compound & symmetry & method & remark & net moment [μB/atom] \\
\hline
Zr$_4$Nb$_4$Ni & I4/mmm, no. 139 & r2SCAN & - & 0.00 \\
La$_2$Bi & I4/mmm, no. 139 & r2SCAN+rVV10 & the magnetic order is undecided & 0.32 \\
Cu$_3$ZnPo$_4$ & I$\bar{4}$2m, no. 121 & r2SCAN+rVV10 & - & 0.00 \\
TaO & Pm$\bar{3}$m, no. 221 & PBEsol & - & 0.00 \\
CoGaAl & Pnma, no. 62 & r2SCAN & - & 0.00 \\
Ti$_3$W$_2$MoC$_6$ & R$\bar{3}$m, no. 166 & r2SCAN & - & 0.00 \\
CsCl-type CsH & Pm-3m & r2SCAN & - & 0.00 \\
Sc2ZnB6 & P6/mmm & r2SCAN & - & 0.00 \\
CsTlCdTe$_3$ & Cc, no. 9 & r2SCAN+rVV10 & - & 0.00 \\
Ti$_4$V$_4$Fe$_{14}$NiBeSi$_8$ & F$\bar{4}$3m, no. 216 & r2SCAN & - & 0.07 \\
Sc$_3$InO$_6$ & Pcca, no. 54 & r2SCAN & - & 0.00 \\
GaBO3 & P21 & r2SCAN & - & 0.00 \\
FeNbO$_4$ & P2$_1$/c, no. 14 & r2SCAN+U & - & 0.00 \\
Sc4PdAu5 & P4/mmm & r2SCAN & - & 0.00 \\
Ag$_2$Ni$_2$(TeO$_3$)$_3$ & R3, no. 146 & r2SCAN+U & - & 0.00 \\
Sc$_3$SiN & Pm$\bar{3}$m, no. 221 & r2SCAN & - & 0.00 \\